N in place of O near the interface of amorphous SiO₂ atop amorphous InGaZnO₄ in model 2, z = 1.5 Å into amorphous InGaZnO₄, with z = 0 at interface 1 by HISS (remark: one site in one model; one charge is only metastable; the glass itself may hold the carrier; the same calculation in HSE06 missed its lab check) => 0/-1 CTL referenced to the VBM of amorphous InGaZnO₄ 3.58 eV